Computed values

Crystal & Space group & System & Theory & Remark & Result \\
\hline
NbMn & R-3m & +4.5% shear strain between [1-100] and [0001] & PET-MAD-S 1.6 (machine-learned potential) & - & total energy per atom referenced to zero strain 3.593 meV atom⁻¹; shear stress τ 1.532 GPa \\
L12 LaPb3 & Pm-3m & +2% biaxial strain in the (001) plane & PET-OMAD-S (machine-learned potential) & - & total energy per atom referenced to zero strain 0.704 meV atom⁻¹; half-trace of the in-plane stress tensor (compression negative) 0.170 GPa \\
Li$_{2}$PdO$_{2}$ & Immm, #71 & -2.25% strain along the [010] axis, no transverse cell relaxation & MACE-MPA-0 (machine-learned potential) & - & total energy per atom referenced to zero strain 2.482 meV atom⁻¹; axial stress under uniaxial loading (tensile positive) -3.346 GPa \\
BaCaTi$_{2}$O$_{6}$ & P4/mmm, #123 & shear strain of +2.25% between the [110] and [001] directions & rigid-ion Morse (force field) & - & total energy per atom referenced to zero strain 2.282 meV atom⁻¹; shear stress τ 2.684 GPa \\
Ni$_{3}$Al$_{4}$ & C2/m, #12 & (100) in-plane biaxial strain of +2.4%, no out-of-plane cell relaxation & PET-OMAD-S (machine-learned potential) & - & total energy per atom referenced to zero strain 11.70 meV atom⁻¹; half-trace of the in-plane stress tensor (compression negative) 5.297 GPa \\
NbMo$_{3}$N$_{4}$ & P$\bar{6}$m2, #187 & (0001) in-plane biaxial strain of +1%, no out-of-plane cell relaxation & PET-OMat-S (machine-learned potential) & - & total energy per atom referenced to zero strain 4.418 meV atom⁻¹; half-trace of the in-plane stress tensor (compression negative) 6.667 GPa \\
InGa$_{3}$Al$_{2}$N$_{6}$ & P$\bar{4}$m2, #115 & (001)-plane biaxial strain: +1.5% & MACE-MPA-0 (machine-learned potential) & - & total energy per atom referenced to zero strain 3.442 meV atom⁻¹; half-trace of the in-plane stress tensor (compression negative) 3.044 GPa \\
hafnium nitride iodide (HfNI) & - & two-dimensional crystal, -2% in-plane biaxial strain & optB88-vdW & - & total energy per atom referenced to zero strain 13.10 meV atom⁻¹; mean normal membrane stress (tension positive) -5.466 N/m \\
Ti$_{2}$Sn$_{3}$S$_{5}$Se$_{5}$ & P3m1, #156 & (0001)-plane biaxial strain: +1.5% & PET-OMAD-S+D3(BJ) (machine-learned potential) & - & total energy per atom referenced to zero strain 3.954 meV atom⁻¹; half-trace of the in-plane stress tensor (compression negative) 1.993 GPa \\
fcc palladium & - & (001) in-plane biaxial strain of +2%, no out-of-plane cell relaxation & MEAM (force field) & - & total energy per atom referenced to zero strain 13.94 meV atom⁻¹; half-trace of the in-plane stress tensor (compression negative) 7.164 GPa \\
Mn$_{2}$Co$_{2}$N & P4/mmm, #123 & (110)-plane biaxial strain: -2% & PET-OMat-S (machine-learned potential) & - & total energy per atom referenced to zero strain 8.935 meV atom⁻¹; half-trace of the in-plane stress tensor (compression negative) -6.985 GPa \\
LuAgSe$_{2}$ & P2$_{1}$2$_{1}$2$_{1}$, #19 & +1.2% strain applied along the [100] axis & PBEsol & - & total energy per atom referenced to zero strain 0.467 meV atom⁻¹; axial stress under uniaxial loading (tensile positive) 0.586 GPa \\
Al2PAs & P-4m2 & +1.5% shear strain between [001] and [110] & GFN1-xTB (tight binding) & - & total energy per atom referenced to zero strain 0.642 meV atom⁻¹; shear stress τ 0.639 GPa \\
Mo$_{6}$NiRh & Pm$\bar{3}$, #200 & (110)-plane biaxial strain: -1% & PET-OMAD-S (machine-learned potential) & - & total energy per atom referenced to zero strain 3.474 meV atom⁻¹; half-trace of the in-plane stress tensor (compression negative) -3.873 GPa \\
rocksalt titanium nitride & Fm$\bar{3}$m, #225 & (111)-plane biaxial strain: +0.8% & PET-MAD-S 1.6 (machine-learned potential) & - & total energy per atom referenced to zero strain 1.624 meV atom⁻¹; half-trace of the in-plane stress tensor (compression negative) 3.401 GPa \\
B20 ruthenium monosilicide & - & +3% strain along the [111] axis, no transverse cell relaxation & PBE & - & total energy per atom referenced to zero strain 13.49 meV atom⁻¹; axial stress under uniaxial loading (tensile positive) 10.54 GPa \\
InGaP2 & P3m1 & -0.8% biaxial strain in the (0001) plane & PET-OMat-S (machine-learned potential) & - & total energy per atom referenced to zero strain 1.429 meV atom⁻¹; half-trace of the in-plane stress tensor (compression negative) -1.215 GPa \\
Na$_{2}$HfMoO$_{6}$ & R3, #146 & +0.5% strain applied along the [1$\bar{1}$00] axis & PBEsol & - & total energy per atom referenced to zero strain 0.146 meV atom⁻¹; axial stress under uniaxial loading (tensile positive) 0.974 GPa \\
La$_{8}$N$_{4}$S$_{3}$Se$_{3}$ & Pm, #6 & (001)-plane biaxial strain: -2.25% & CHGNet 0.3.0 (machine-learned potential) & - & total energy per atom referenced to zero strain 5.527 meV atom⁻¹; half-trace of the in-plane stress tensor (compression negative) -1.502 GPa \\
Sr$_{2}$TiSnO$_{6}$ & P4/m, #83 & (110)-plane biaxial strain: -0.75% & rigid-ion Morse (force field) & doubtful & total energy per atom referenced to zero strain 1.320 meV atom⁻¹; half-trace of the in-plane stress tensor (compression negative) -2.242 GPa \\
Pb$_{2}$CdSeTe$_{2}$ & I4mm, #107 & (001)-plane biaxial strain: +3% & r²SCAN & - & total energy per atom referenced to zero strain 16.03 meV atom⁻¹; half-trace of the in-plane stress tensor (compression negative) 2.628 GPa \\
PdAuSn$_{8}$ & C222, #21 & (001) in-plane biaxial strain of +2%, no out-of-plane cell relaxation & PET-OMAD-S (machine-learned potential) & - & total energy per atom referenced to zero strain 7.849 meV atom⁻¹; half-trace of the in-plane stress tensor (compression negative) 2.465 GPa \\
antimony trisulfide (Sb$_{2}$S$_{3}$) & - & two-dimensional crystal, +2.4% uniaxial strain along the shortest lattice vector & PET-MAD-S 1.6 (machine-learned potential) & - & total energy per atom referenced to zero strain 2.406 meV atom⁻¹; uniaxial membrane stress (negative in compression) 1.224 N/m \\
3R-gallium selenide & - & (0001)-plane biaxial strain: -2% & PBE+D3(BJ) & - & total energy per atom referenced to zero strain 7.569 meV atom⁻¹; half-trace of the in-plane stress tensor (compression negative) -2.409 GPa \\
Ca2FeMoO6 & P2_1/c & +3% equibiaxial strain in (010) & PBEsol & doubtful & total energy per atom referenced to zero strain 15.97 meV atom⁻¹; half-trace of the in-plane stress tensor (compression negative) 7.894 GPa \\
Mn$_{2}$FeNi$_{9}$ & Cmmm, #65 & (001)-plane biaxial strain: +1% & MACE-MPA-0 (machine-learned potential) & - & total energy per atom referenced to zero strain 1.971 meV atom⁻¹; half-trace of the in-plane stress tensor (compression negative) 2.705 GPa \\
AuCuSn$_{2}$ & Pnnm, #58 & (100)-plane biaxial strain: +3% & PET-OMat-S (machine-learned potential) & - & total energy per atom referenced to zero strain 15.24 meV atom⁻¹; half-trace of the in-plane stress tensor (compression negative) 3.546 GPa \\
Zr$_{3}$GeO$_{8}$ & I$\bar{4}$2m, #121 & (001)-plane biaxial strain: -0.8% & LDA & - & total energy per atom referenced to zero strain 2.317 meV atom⁻¹; half-trace of the in-plane stress tensor (compression negative) -4.385 GPa \\
WCrS$_{2}$Se$_{2}$ & P3m1, #156 & shear strain of +2.25% between the [11$\bar{2}$0] and [0001] directions & rev-vdW-DF2 & - & total energy per atom referenced to zero strain 0.479 meV atom⁻¹; shear stress τ 0.352 GPa \\
MgCdHg$_{2}$Te$_{4}$ & Pmm2, #25 & +1.5% strain along the [001] axis, no transverse cell relaxation & PBE & - & total energy per atom referenced to zero strain 1.014 meV atom⁻¹; axial stress under uniaxial loading (tensile positive) 0.647 GPa \\
antimony selenide (Sb$_{2}$Se$_{3}$) & Pnma, #62 & -4.5% strain along the [001] axis, no transverse cell relaxation & PET-OMat-S+D3(BJ) (machine-learned potential) & - & total energy per atom referenced to zero strain 10.90 meV atom⁻¹; axial stress under uniaxial loading (tensile positive) -3.105 GPa \\
In2AlGaAs4 & Pm & +1.5% uniaxial strain along [100] & PBEsol & - & total energy per atom referenced to zero strain 1.554 meV atom⁻¹; axial stress under uniaxial loading (tensile positive) 1.319 GPa \\